{"compound": "cubic BaCl2", "space_group": "Fm-3m", "system": "(111) surface, 8.4 Å film", "method": "DFT-LDA", "γ_surf [J m-2]": 0.3}
{"compound": "(1 1 1)-oriented fcc Pd surface", "system": "6.7 Å film", "method": "EAM (force field)", "γ_surf [J m-2]": 1.2, "experimental value": "Pd (fcc, Fm-3m): mean surface energy = 2.1 J/m²"}
{"compound": "(0 1 0)-oriented Al4PAs2Sb surface", "space_group": "Cm", "system": "8.1 Å film", "method": "GGA-PBEsol", "γ_surf [J m-2]": 0.7}
{"compound": "(1 1 0)-oriented TaHfSi surface", "space_group": "Fmmm", "system": "8.9 Å film", "method": "GGA-PBE", "γ_surf [J m-2]": 2.4}
{"compound": "(11-20)-oriented PbSiGe2 surface", "space_group": "R3m", "system": "12.7 Å film", "method": "GGA-PBE", "γ_surf [J m-2]": 0.5}
{"compound": "(1 0 0)-oriented CuNi surface", "space_group": "C2/m", "system": "4.0 Å film", "method": "GGA-PBEsol", "γ_surf [J m-2]": 2.0}
{"compound": "CoNiCu", "space_group": "I4mm", "system": "(110) surface, 3.5 Å film", "method": "GGA-PBE", "remark": "doubtful: it includes the strain energy of another functional's geometry", "γ_surf [J m-2]": 2.3}
{"compound": "Zn3SeTe2", "space_group": "P3m1", "system": "(11-20) surface, 4.3 Å film", "method": "PBEsol+D3", "γ_surf [J m-2]": 0.5}
{"compound": "(1 1 0)-oriented rock salt TiN surface", "space_group": "Fm-3m", "system": "7.5 Å film", "method": "MEAM (force field)", "γ_surf [J m-2]": 3.3}
{"compound": "(0 0 1)-oriented orthorhombic SnTi3 surface", "system": "4.7 Å film", "method": "PW91", "remark": "doubtful: it includes the strain energy of another functional's geometry", "γ_surf [J m-2]": 1.6}
{"compound": "TaNb2CN2", "space_group": "Immm", "system": "(001) surface, 9.5 Å film", "method": "PET-MAD-S 1.6 (machine-learned potential)", "γ_surf [J m-2]": 1.8}
{"compound": "(0 1 0)-oriented Ga3In2As4Sb surface", "space_group": "Cm", "system": "8.4 Å film", "method": "GGA-PBEsol", "γ_surf [J m-2]": 0.6}
{"compound": "(0 1 0)-oriented AlCu2ScO4 surface", "space_group": "C2/m", "system": "7.6 Å film", "method": "MACE-MPA-0+D3(BJ) (machine-learned potential)", "γ_surf [J m-2]": 1.3}
{"compound": "(1 0 0)-oriented PbCsBr3 surface", "space_group": "I4/mcm", "system": "15.9 Å film", "method": "GGA-PBE", "remark": "doubtful: it includes the strain energy of another functional's geometry", "γ_surf [J m-2]": 0.1}
{"compound": "(11-20)-oriented ferroelectric TaLiO3 surface", "space_group": "R3c", "system": "7.7 Å film", "method": "rVV10", "remark": "doubtful: it includes the strain energy of another functional's geometry", "γ_surf [J m-2]": 1.6}
{"compound": "(1 0 0)-oriented W3Ge2Si4 surface", "space_group": "C2/m", "system": "16.0 Å film", "method": "GGA-PBEsol", "remark": "doubtful: it includes the strain energy of another functional's geometry", "γ_surf [J m-2]": 2.3}